| Formula | System | Method | Remark | Result |
|---|---|---|---|---|
| a free-standing (001) film of 6 cation layers cut from monoclinic (P21/c) HfO2 | with 1 × (O added as a peroxide) on each face per 26 Å² cell | HSE06 on r2SCAN+rVV10 geometries | not checked against measurements; the k-mesh can miss a band edge | mean IE of the two faces 8.14 eV; E_vac − E_CBM averaged over both faces 3.04 eV; calculated VBM–CBM gap (counting any surface states) 5.11 eV |
| freestanding Hf₀.₅Zr₀.₅O₂ membrane with (111) faces and 5 cation layers, derived from the polar oIII polymorph (Pca2_1) | polar axis c, Hf and Zr in alternate planes, with 1 H2O taken up on each face and 1 × (H⁺ taken off on the positive face and H⁺ added on the negative face) per 45 Å² cell | r2SCAN+rVV10 | the same calculation in HSE06 missed its lab check; sensitive to the arrangement of H; the k-mesh can miss a band edge | ionization energy from the bulk VBM at the positive polar surface 6.97 eV; bulk-referenced IP on the negative side of the polarization 6.29 eV |
| freestanding ZrO₂ membrane with (110) faces and 8 cation layers, derived from the monoclinic P21/c polymorph | with 3 HCl taken up on each face per 39 Å² cell | one-shot HSE06 on r2SCAN+rVV10 orbitals and geometries | not checked against measurements; sensitive to the arrangement of H; the k-mesh can miss a band edge | mean IE of the two faces 8.83 eV; E_vac − E_CBM averaged over both faces 4.04 eV; calculated VBM–CBM gap (counting any surface states) 4.78 eV |